Calculated properties

Task: estimate the r2SCAN molecular dynamics result for the recoil ejection of H from the surface of aminated monoclinic HfO2 (001) carrying 3.8 μ-NH2 per nm² plus 3.8 μ-OH per nm² (single recoil event of 5.673 eV, outermost H knocked outward at 0° to the surface normal, 1 H-N bond to the substrate, 1.06 nm² supercell at 0 K).
Answer: elevation of H relative to its starting height at an elapsed time of 1.75 fs 0.53 Å, elevation of H relative to its starting height at an elapsed time of 4.16 fs 1.04 Å, elevation of H relative to its starting height at an elapsed time of 7.81 fs 1.52 Å, elevation of H relative to its starting height at an elapsed time of 13.73 fs 2.03 Å, elevation of H relative to its starting height at an elapsed time of 20.73 fs 2.52 Å and elevation of H relative to its starting height at an elapsed time of 28.01 fs 3.01 Å